First-principles data

Compound	Space group	System	Method	Calculated band gap [eV]	expt.
ordered Ga0.5Sc0.5N	#123	on the lattice of GaAlN2	WC	0.17	-
hexagonal CdSe	-	-	GW (G₀W₀@PBE)	1.35	band gap 1.7 eV (300 K)